Calculated properties

Al8Ca3Ba (space group Cm), Ca_i^0 center, vs. pure elements, 36 atoms/cell by r2SCAN+SOC (remark: doubtful: it includes the strain energy of another functional's geometry) => E_form 3.8 eV
Ag4Pd5 (space group I4/mmm), Ag_Pd^0 center (next to 6 Ag and 6 Pd), in the silver-rich limit, using a cell of 27 atoms by r2SCAN => E_form -0.2 eV
SnGe2Si9 (space group Cm), neutral F interstitial, 36-atom cell, from the pure elements by HSE06 (remark: doubtful: it includes the strain energy of another functional's geometry) => E_form -1.5 eV
Ga4In3P4As3 (space group R3m), V_In^0 center (next to 3 As and 1 P), vs. pure elements, 42 atoms/cell by GAM (remark: doubtful: it includes the strain energy of another functional's geometry) => E_form 1.8 eV
KC2N2I (space group C2/m), V_K^0 center, vs. pure elements, 24 atoms/cell by r2SCAN => E_form 5.6 eV
CuBa (space group R-3m), V_Cu^0 center, in the barium-rich limit, using a cell of 28 atoms by HSE06 (remark: doubtful: it includes the strain energy of another functional's geometry) => E_form 0.4 eV
HgCs2F5 (space group P4/mmm), V_F^0 center (5-fold site), vs. pure elements, 32 atoms/cell by r2SCAN+SOC => E_form 1.2 eV
Sn2Ge11Si3 (space group Pm), V_Si^0 center (next to 1 Ge, 1 Si and 2 Sn), vs. pure elements, 32 atoms/cell by r2SCAN (remark: doubtful) => E_form 1.7 eV
W2SeTe3 (space group P-3m1), neutral Te interstitial, 48-atom cell, from the pure elements by rVV10 (remark: doubtful: the cells may differ in a second way, such as a distortion that only some of them made, so their differences needn't come from the stated change) => E_form 2.6 eV
Ta5Si3N (space group P6_3/mcm), V_Ta^0 center (17-fold site), vs. pure elements, 36 atoms/cell by HSE06 (remark: doubtful: it includes the strain energy of another functional's geometry) => E_form 2.5 eV
MoHf5Si4 (space group P4/m), Mo_i^0 center, vs. pure elements, 30 atoms/cell by r2SCAN => E_form 4.5 eV
Sn4Zn3CaSr2 (space group P-4m2), V_Sn^0 center (site 1 of 3), vs. pure elements, 30 atoms/cell by MACE-MPA-0 (machine-learned potential) => E_form 0.9 eV
Ge3C2 (space group I-4m2), V_Ge^0 center (site 1 of 4), in the germanium-rich limit, using a cell of 50 atoms by PBEsol => E_form 4.2 eV
Pb7Se4Te3 (space group Immm), V_Te^0 center (site 1 of 2), vs. pure elements, 28 atoms/cell by r2SCAN+SOC (remark: doubtful: it includes the strain energy of another functional's geometry) => E_form 1.9 eV
Lu4Se3S (space group Pm-3m), V_Lu^0 center (next to 2 S and 4 Se), vs. pure elements, 32 atoms/cell by PET-OMat-S (machine-learned potential) => E_form -0.3 eV
Sn4AgIr3Ba2 (space group P-4m2), Ir_i^0 center, vs. pure elements, 30 atoms/cell by BEEF-vdW (remark: doubtful: it includes the strain energy of another functional's geometry) => E_form 1.6 eV